Computed values

According to DFT-PBEsol, the (010) surface of MgTi4N5 (Immm) (8.4 Å film) has an E_surf of 1.35 J/m².
According to r²SCAN+SOC, tetragonal MgLaGa2Al(100) (I-4m2) (6.5 Å thin film) (remark: doubtful: it includes the strain energy of another functional's geometry) has an E_surf of 1.21 J/m².
According to DFT-r2SCAN, the (001) surface of Ta5NbW6 (Immm) (13.6 Å film) has an E_surf of 3.10 J/m².
At the DFT-HSE06 level, rhombohedral Ru2RhCoAl4(11-20) (R3m) (8.3 Å thin film) (remark: doubtful: it includes the strain energy of another functional's geometry) shows an E_surf of 2.56 J/m².
According to DFT-PBEsol, monoclinic YC(010) (C2/m) (5.2 Å thin film) has an E_surf of 1.50 J/m².
At the SevenNet-l3i5 (machine-learned potential) level, trigonal InSnBi(11-20) (P3m1) (8.5 Å thin film) shows an E_surf of 0.23 J/m².
At the optPBE-vdW level, hexagonal Hf4SnC2Se(11-20) (P-6m2) (6.7 Å thin film) (remark: doubtful: it includes the strain energy of another functional's geometry) shows an E_surf of 2.15 J/m².
At the DFT-PBEsol level, cubic PtSbTe(001) (P2_13) (6.5 Å thin film) (remark: doubtful: the cells may differ in a second way, such as a distortion that only some of them made, so their differences needn't come from the stated change) shows an E_surf of 0.61 J/m².